Simulation summary

Q: What does r²SCAN give for AgCuHgSiSe4 (I-4)?
A: The ΔHf is -0.33 eV/atom.

Task: estimate the r²SCAN result for KBaZrNbO6 (F-43m).
Answer: ΔHf -3.20 eV/atom